## ordered Sn0.3Ge0.4Si0.3 in Imm2, orthorhombic
GGA-PBEsol results
formation enthalpy: 0.09 eV per atom

## F6KSb in Fm-3m, cubic
GGA-PBEsol results
formation enthalpy: -2.59 eV per atom